Computed values

TiTa₂Ru₅B₂ (titanium tantalum ruthenium boride) (P4/mbm, #127) | r2SCAN | compression modulus 291 GPa